Computed values

AlSb:Ge (F-43m, [Ge] = 1.1×10²¹ cm⁻³, 6.25% of the Al sublattice), periodic array of neutral dopants, at the undoped r2SCAN+rVV10 lattice, no spin-orbit coupling by TASK on r2SCAN geometries (remark: not checked against measurements) -> magnetic moment per dopant 0.86 μB, magnetic moment on Ge 0.13 μB, magnetic moment on Ge's neighbors 0.34 μB